First-principles data

When the Cd4HgS2Se3(11-20) surface [R3m] (thickness t = 4.2 Å) is calculated with r²SCAN, the average nearest-neighbor distance ⟨dNN⟩ is 2.517 Å, the distance between the top and bottom atomic planes of the slab is 2.768 Å and the minimum distance between any two atoms is 2.466 Å.
When a palladium substitutional on vanadium in scheelite-type YVO4 (site fraction 1/8) is calculated with HSE, the energy of substitution is 11.35 eV.
We ran r²SCAN on a neutral C interstitial in PdCu [R-3m] (32-atom cell) and found that its average DOS within approximately ±0.4 eV of the Fermi level is 0.455 states/eV per atom.
We ran DD-PBE0 on barite (BaSO4) and found that its theoretical maximum bandgap in the neighbourhood of the Fermi energy is 10.07 eV and its theoretical HOMO-LUMO gap is 10.07 eV.
When V3Mn2Fe [P4/mmm] is calculated with GGA-PBEsol, the K0 is 259 GPa.
We ran HSE03 on the Mg5Pd6Sn(001) surface [P2/m] (thickness t = 13.2 Å) and found that its theoretical Eg is 0.00 eV.
We ran r²SCAN on the (100) surface of YPtZnAl2 [I4mm] (6.1 Å film) (remark: doubtful) and found that its average DOS within approximately ±0.2 eV of the Fermi level is 0.660 states/eV per atom.
When Hf2ZrTiN4 [P3m1] is calculated with GGA-PBEsol, the volume is 11.0 A^3/atom.
We ran GGA-PBEsol on an aluminum substitutional on zinc in ZnTiNb2O8 [P2] (site fraction 1/4) and found that its total spin magnetic moment of the cell is 1 μB and its maximum local spin moment is 0.112 μB.
We ran PET-OMat-S (machine-learned potential) on MgZrCo2 [Fm-3m] and found that its K0 is 128 GPa.
We ran OFR2 on Mg7ScRh2Ag6 [I4mm] (remark: doubtful: it includes the strain energy of another functional's geometry) and found that its mixing energy relative to Sc4RhAg3 and Mg4RhAg3 in the P4/mmm structure is -28.18 meV per atom.
When Y5Ta2O12 [C2/m] is calculated with r²SCAN, the avg. distance from Ta to its 6 NNs is 2.019 Å.
When Pt5Se7STe2 [P-1] (widely separated impurity pair) is calculated with r²SCAN+D3(BJ), the shortest S···S pair distance d_min is 4.836 Å.
We ran MACE-MPA-0 (machine-learned potential) on Au2Ni3Sn2 [R-3m] and found that its G_Hill is 30.03 GPa, its Young's modulus (Voigt–Reuss–Hill average) is 83.45 GPa, its c11 is 188.8 GPa, its c12 is 129.2 GPa, its c13 is 79.72 GPa and its c33 is 186.0 GPa.
When a sulfur substitutional on phosphorus in rock-salt ScP [Fm-3m] (site fraction 1/27) is calculated with HSE (remark: doubtful: it includes the strain energy of another functional's geometry), the energy of substitution is -1.51 eV.
When the ScMnPt2(100) surface [I4/mmm] (thickness t = 4.1 Å) is calculated with r²SCAN+rVV10, the average DOS within approximately ±0.2 eV of the Fermi level is 0.468 states/eV per atom, the spin polarization around the Fermi energy is -15.83 % and the maximum local spin moment is 4.454 μB.
When Ga3AlP2Sb2 [R3m] is calculated with r²SCAN, the volume is 24.6 A^3/atom.
We ran HSE on Sr2Bi3 [C2/m] and found that its average DOS within approximately ±0.4 eV of the Fermi level is 0.334 states/eV per atom.
We ran r²SCAN+D3(BJ) on Al5GaSe6 [Cm] and found that its D_calc is 3.767 g/cc, its average nearest-neighbor distance ⟨dNN⟩ is 2.441 Å, its a is 6.507 Å, its lattice constant b is 11.27 Å, its c-axis length is 8.439 Å and its cell angle beta (conventional cell) is 104.9 deg.
We ran HSE on a tin substitutional on lead in BaPbHf2O6 [Amm2] (site fraction 1/4) and found that its theoretical maximum bandgap in the neighbourhood of the Fermi energy is 4.255 eV and its theoretical HOMO-LUMO gap is 4.255 eV.
When the LaRhNiSi2(100) surface [P4/nmm] (thickness t = 8.2 Å) is calculated with WC, the average DOS within approximately ±0.2 eV of the Fermi level is 0.694 states/eV per atom.
When ZrNb3Ru [R3m] is calculated with PET-OMAD-S (machine-learned potential), the transverse elastic wave velocity in the polycrystal is 2.491 km s⁻¹ and the ΘD (elastic) is 323.1 K.
We ran HSE on a neutral carbon monovacancy (next to 6 Ta) in Ta2W3C5 [P-6m2] (40-atom host supercell, chemical potentials taken from the elemental phases) (remark: doubtful: it includes the strain energy of another functional's geometry) and found that its formation energy E_f is 0.82 eV.
We ran rVV10 on NbMo3Se6Te2 [P3m1] and found that its average DOS within approximately ±0.4 eV of the Fermi level is 0.284 states/eV per atom.